TiN(111)/orthorhombic Hf$_{0.5}$Zr$_{0.5}$O$_2$/TiN(111) heterostructure with one Ti atom replaced by Al, in the outermost electrode layer at interface 1, site coordinated by 3 N, 1 O and 1 Zr, areal density 6.3×10¹³ cm⁻² | LAK (remark: one site in one model; includes another atom's leaving its site; far spins add noise; not checked against measurements) | defect formation energy, Fermi level at that of the electrode, fcc Al and hcp Ti references: 1.28 eV
N replacing O in the Ti$_3$AlC(001)/m-HfO$_2$(001)/Ti$_3$AlC(001) MIM stack, interface 1, 1.7 Å from the electrode's outermost plane, site bonded to 2 Hf and 1 Ti, 7.5×10¹³ /cm² | PBEsol (remark: one site in one model; the defect moves or rebonds away from this site; not checked against measurements) | formation energy at the metal gate Fermi level, chemical potentials from N$_2$ and O$_2$ molecules: 2.43 eV
substitutional H at the O site in an amorphous SiO$_2$ stack between TaN(001) electrodes with 4.0 extra O/nm², interface 1, 2.6 Å from the electrode's outermost plane, site bonded to 1 Si and 1 Ta, 8.0×10¹³ /cm² | HSE06 (remark: one site in one model; not checked against measurements) | formation energy at the metal gate Fermi level, chemical potentials from H$_2$ and O$_2$ molecules: 4.59 eV
extra H atom at an interstitial site in an W(110)/a-Al$_2$O$_3$/W(110) sandwich, distance 8.7 Å to the electrode's outermost atomic plane, interface 1, in the a-Al$_2$O$_3$ layer, 8.8×10¹³ cm⁻² | LAK (remark: one site in one model; a lone defect's would differ; only one void was searched; not checked against measurements) | formation energy with E$_F$ at the electrode Fermi level, relative to H$_2$ molecules: 1.43 eV
O vacancy in a sandwich of amorphous HfO$_2$ between TaN(001) electrodes, interface 1, 2.1 Å from the electrode's outermost plane, site bonded to 3 Hf and 1 Ta, 8.0×10¹³ /cm² | PBEsol (remark: one site in one model; not checked against measurements) | formation energy with E$_F$ at the electrode Fermi level, relative to O$_2$ molecules: 6.08 eV | oxygen scavenging energy of this site, with the O ending as an interstitial in the electrode interior (negative = favorable): 5.38 eV | scavenging energy for moving this site's O into an existing N vacancy in the electrode (negative = favourable): 3.87 eV | relocation energy of oxygen from this site to the nearest interface (negative if favorable): 1.14 eV
an O vacancy in a stack of monoclinic HfO2(010) between TiN(001) electrodes with 7.5 more O per nm², 2.1 Å from the electrode's outer plane at interface 2, at a site bonded to 2 Hf + 1 Ti, 9.4×10¹³ per cm² | r²SCAN (remark: one site in one model; includes a wider rearrangement of the stack; not checked against measurements) | formation energy with E$_F$ at the electrode Fermi level, relative to O$_2$ molecules: 2.83 eV | energy change for transferring the O from this site into the electrode in place of an inner N, which shifts towards or into the interface (negative when favourable): 2.13 eV | scavenging energy for moving this site's O into an existing N vacancy in the electrode (negative = favourable): -2.36 eV | relocation energy of oxygen from this site to the nearest interface (negative if favorable): 0.52 eV
N on O's site in a stack of monoclinic HfO2(010) between Mo(110) electrodes, 1.4 Å from the electrode's outer plane at interface 1, at a site bonded to 2 Hf + 2 Mo, 9.4×10¹³ per cm² | r²SCAN (remark: one site in one model; not checked against measurements) | formation energy at the metal gate Fermi level, chemical potentials from N$_2$ and O$_2$ molecules: 2.10 eV
Cl on O's site in a stack of orthorhombic Hf0.5Zr0.5O2 between W(001) electrodes, 2.3 Å from the electrode's outer plane at interface 1, at a site bonded to 2 Hf + 1 W, 7.5×10¹³ per cm² | PBEsol (remark: one site in one model; includes a wider rearrangement of the stack; not checked against measurements) | formation energy at the metal gate Fermi level, chemical potentials from Cl$_2$ and O$_2$ molecules: 2.81 eV
interstitial O in a stack of amorphous SiO2 between TiN(001) electrodes with 1.7 more O per nm², 2.0 Å from the electrode's outer plane at interface 1, 8.6×10¹³ per cm² | r²SCAN (remark: one site in one model; not checked against measurements) | formation energy with E$_F$ at the electrode Fermi level, relative to O$_2$ molecules: -3.95 eV
O_i in a supercell of amorphous Al$_2$O$_3$ between TiN(001) electrode slabs, 2.0 Å from the outermost electrode layer at interface 2, areal density 8.6×10¹³ cm⁻² | PBEsol (remark: one site in one model; includes a wider rearrangement of the stack; not checked against measurements) | formation energy with E$_F$ at the electrode Fermi level, relative to O$_2$ molecules: -3.73 eV
O interstitial in a monoclinic ZrO$_2$(010) stack sandwiched between TiN(001) electrodes, with 5.5 more O atoms per nm², 1.8 Å from the outermost electrode layer at interface 2, areal density 9.2×10¹³ cm⁻² | LAK (remark: one site in one model; the defect moves or rebonds away from this site; includes a wider rearrangement of the stack; not checked against measurements) | formation energy with E$_F$ at the electrode Fermi level, relative to O$_2$ molecules: -1.95 eV
V_O in the a-SiO$_2$/W(110) stack (two W(110) electrodes, O excess of 1.8 nm⁻²), interface 2, 1.7 Å from the electrode's outermost plane, site bonded to 1 Si and 2 W, 8.8×10¹³ /cm² | PBEsol (remark: one site in one model; includes a wider rearrangement of the stack; not checked against measurements) | formation energy with E$_F$ at the electrode Fermi level, relative to O$_2$ molecules: 3.74 eV | oxygen scavenging energy of this site, with the O ending as an interstitial in the electrode interior (negative = favorable): 3.95 eV | relocation energy of oxygen from this site to the nearest interface (negative if favorable): -0.13 eV